{"compound": "RbPuCO5", "space_group": "P63/mmc", "method": "r2SCAN", "remark": "doubtful", "elastic constant C44 [GPa]": 20.39, "Poisson's ratio (Voigt–Reuss–Hill average)": 0.208, "longitudinal sound speed in the polycrystalline material [km/s]": 3.457, "aggregate shear-wave velocity V_S [km/s]": 2.098, "elastic Debye temperature θ_D [K]": 278.9}
{"compound": "CoPtFe5", "space_group": "R3m", "method": "EAM (force field)", "elastic constant C44 [GPa]": 35.33, "Poisson's ratio (Voigt–Reuss–Hill average)": 0.379, "longitudinal sound speed in the polycrystalline material [km/s]": 4.181, "aggregate shear-wave velocity V_S [km/s]": 1.845, "elastic Debye temperature θ_D [K]": 271.4}
{"compound": "rock-salt indium arsenide", "system": "at 1 GPa", "method": "vdW-DF3-opt2", "elastic constant C44 [GPa]": 16.95, "Poisson's ratio (Voigt–Reuss–Hill average)": 0.319, "longitudinal sound speed in the polycrystalline material [km/s]": 3.956, "aggregate shear-wave velocity V_S [km/s]": 2.040, "elastic Debye temperature θ_D [K]": 239.5, "experimental value": "InAs (F-43m) at ambient pressure: Poisson's ratio = 0.3, longitudinal speed of sound = 4.2 km/s, transverse speed of sound = 2.35 km/s; InAs (sphalerite, F-43m) at ambient pressure: Debye temperature = 262 K (0 K)"}
{"compound": "Pd9InPb2", "space_group": "P-3m1", "method": "PET-OMat-S (machine-learned potential)", "elastic constant C44 [GPa]": 37.76, "Poisson's ratio (Voigt–Reuss–Hill average)": 0.349, "longitudinal sound speed in the polycrystalline material [km/s]": 3.937, "aggregate shear-wave velocity V_S [km/s]": 1.894, "elastic Debye temperature θ_D [K]": 246.1}
{"compound": "V6C3O", "space_group": "R3", "method": "PET-OMAD-S (machine-learned potential)", "elastic constant C44 [GPa]": 140.0, "Poisson's ratio (Voigt–Reuss–Hill average)": 0.300, "longitudinal sound speed in the polycrystalline material [km/s]": 8.300, "aggregate shear-wave velocity V_S [km/s]": 4.438, "elastic Debye temperature θ_D [K]": 687.4}
{"compound": "CrPt4Au3", "space_group": "I4/mmm", "method": "MACE-MPA-0 (machine-learned potential)", "elastic constant C44 [GPa]": 61.14, "Poisson's ratio (Voigt–Reuss–Hill average)": 0.369, "longitudinal sound speed in the polycrystalline material [km/s]": 3.700, "aggregate shear-wave velocity V_S [km/s]": 1.683, "elastic Debye temperature θ_D [K]": 223.0}
{"compound": "MnNi2Al4", "space_group": "R-3m", "method": "SevenNet-0 (machine-learned potential)", "elastic constant C44 [GPa]": 37.30, "Poisson's ratio (Voigt–Reuss–Hill average)": 0.345, "longitudinal sound speed in the polycrystalline material [km/s]": 6.005, "aggregate shear-wave velocity V_S [km/s]": 2.922, "elastic Debye temperature θ_D [K]": 411.0}
{"compound": "Y3Ru2Sn", "space_group": "P4/mmm", "method": "PET-OMat-S (machine-learned potential)", "elastic constant C44 [GPa]": 37.69, "Poisson's ratio (Voigt–Reuss–Hill average)": 0.308, "longitudinal sound speed in the polycrystalline material [km/s]": 4.300, "aggregate shear-wave velocity V_S [km/s]": 2.264, "elastic Debye temperature θ_D [K]": 268.4}
{"compound": "Rb2Sc2Sb2S", "space_group": "I4/mmm", "method": "PET-MAD-S 1.6 (machine-learned potential)", "elastic constant C44 [GPa]": 9.97, "Poisson's ratio (Voigt–Reuss–Hill average)": 0.227, "longitudinal sound speed in the polycrystalline material [km/s]": 3.718, "aggregate shear-wave velocity V_S [km/s]": 2.210, "elastic Debye temperature θ_D [K]": 228.8}
{"compound": "potassium hexafluorozirconate", "space_group": "P-62m", "method": "PET-OMat-S (machine-learned potential)", "elastic constant C44 [GPa]": 17.04, "Poisson's ratio (Voigt–Reuss–Hill average)": 0.292, "longitudinal sound speed in the polycrystalline material [km/s]": 4.731, "aggregate shear-wave velocity V_S [km/s]": 2.562, "elastic Debye temperature θ_D [K]": 349.0}
{"compound": "Ta3V2CN4", "space_group": "P3m1", "method": "PET-OMat-S (machine-learned potential)", "elastic constant C44 [GPa]": 168.2, "Poisson's ratio (Voigt–Reuss–Hill average)": 0.236, "longitudinal sound speed in the polycrystalline material [km/s]": 7.146, "aggregate shear-wave velocity V_S [km/s]": 4.201, "elastic Debye temperature θ_D [K]": 639.4}
{"compound": "Zr4Mn2Ir4NiPtAl4", "space_group": "I-42m", "method": "MACE-MPA-0 (machine-learned potential)", "elastic constant C44 [GPa]": 86.16, "Poisson's ratio (Voigt–Reuss–Hill average)": 0.388, "longitudinal sound speed in the polycrystalline material [km/s]": 4.602, "aggregate shear-wave velocity V_S [km/s]": 1.970, "elastic Debye temperature θ_D [K]": 264.1}